## bcc iron (Im3̄m), (111) surface, film thickness 5.7 Å
EAM (force field) results
surface energy γ: 2.00 J/m2
experiment: Fe (δ, Im-3m): mean surface energy = 2.08 J/m² (at the melting point)

## NaHg (Cmcm), (001) surface, 5.4 Å film
DFT-r2SCAN results
remark: doubtful: it includes the strain energy of another functional's geometry
surface energy γ: 0.30 J/m2

## zinc-blende gallium nitride (F4̄3m), (110) surface, film thickness 4.9 Å
PET-OMat-S (machine-learned potential) results
surface energy γ: 1.79 J/m2

## Ti3CN2 (P-3m1), (10-10) surface, 10.5 Å film
DFT-r2SCAN results
surface energy γ: 3.20 J/m2

## ilmenite sodium niobate, (101̄1) surface, film thickness 13.4 Å
DFT-r2SCAN results
remark: doubtful: it includes the strain energy of another functional's geometry
surface energy γ: 0.73 J/m2

## Ru3Co (C2/m), (001) surface, 9.1 Å film
DFT-r2SCAN results
remark: doubtful: it includes the strain energy of another functional's geometry
surface energy γ: 2.77 J/m2

## ordered Cd₀.₅Hg₀.₅S₀.₅Se₀.₅ (R3m), (112̄0) surface, film thickness 6.5 Å
DFT-r2SCAN results
surface energy γ: 0.33 J/m2

## rock-salt aluminum nitride, (001) surface, film thickness 6.1 Å
DFT-PBEsol results
surface energy γ: 1.56 J/m2